Calculated properties

Task: estimate the PBE result for AlIn<sub>3</sub>N<sub>2</sub>P<sub>2</sub> in Cm.
Answer: ΔE<sub>mix</sub> vs. Pmc21 In<sub>2</sub>NP and Pmc21 Al<sub>2</sub>NP 43.02 meV atom⁻¹